Computed values

MoO3 in P6/mmm was studied in SCAN+rVV10, where its energy of formation equals -1.78 eV/atom. As measured, MoO3 (Pnma) has a formation enthalpy of -770 kJ/mol (298 K).